Calculated properties

At the r2SCAN level, AuCaHg3 in I4mm, tetragonal (with the lattice vectors of CaAuZn3) shows an average DOS within approximately ±0.2 eV of the Fermi level of 0.383 states/eV per atom.

At the rMS-RPBEl level, Cu2Ge2Sm in I4/mmm, tetragonal (remark: not the ground state) shows an average DOS within approximately ±0.2 eV of the Fermi level of 1.383 states/eV per atom, a spin polarization P close to the Fermi level of 77.77 % and a highest spin moment of any atom of 5.367 μB.

According to BLYP, Al3Ir2Rh in Cmmm, orthorhombic has an average DOS within approximately ±0.2 eV of the Fermi level of 0.399 states/eV per atom.

According to HSE06, Cu3Hf2Rh in P4mm, tetragonal has an average DOS within approximately ±0.2 eV of the Fermi level of 0.357 states/eV per atom.

According to PBEsol, CoCu8 in I4/mmm, tetragonal has an average DOS within approximately ±0.2 eV of the Fermi level of 0.713 states/eV per atom, a spin polarization P close to the Fermi level of -56.62 %, a Hill shear modulus of 63.16 GPa, a Young's modulus (Voigt–Reuss–Hill average) of 168.9 GPa, a single-crystal elastic constant C11 of 282.2 GPa and a single-crystal elastic constant C12 of 84.37 GPa.

According to r2SCAN+rVV10, ZrSnSe3Te in P3m1 has an average DOS within approximately ±0.2 eV of the Fermi level of 0.174 states/eV per atom.

According to r2SCAN, VCo3Al2 in P4/mmm (on the lattice of ZrCo3Al2) has an average DOS within approximately ±0.2 eV of the Fermi level of 0.568 states/eV per atom, a spin polarization P close to the Fermi level of 60.79 % and a highest spin moment of any atom of 1.258 μB.

At the vdW-DF3-opt1 level, BaAuZn2Ga in Imm2 shows an average DOS within approximately ±0.2 eV of the Fermi level of 0.543 states/eV per atom.

At the r2SCAN-L level, Pd2RhAl in P4/mmm shows an average DOS within approximately ±0.2 eV of the Fermi level of 0.966 states/eV per atom and a mean magnitude of the group velocity on the Fermi surface of 3.591 10⁵ m/s.

According to HSE06, Mg6PdIn2 in P-62m has an average DOS within approximately ±0.2 eV of the Fermi level of 0.303 states/eV per atom.

According to PBEsol, CdNi4Sc in F-43m, cubic (with the lattice vectors of ScMnNi4) has an average DOS within approximately ±0.2 eV of the Fermi level of 0.652 states/eV per atom.

According to r2SCAN+SOC, LiZn3 in P63/mmc has an average DOS within approximately ±0.2 eV of the Fermi level of 0.231 states/eV per atom.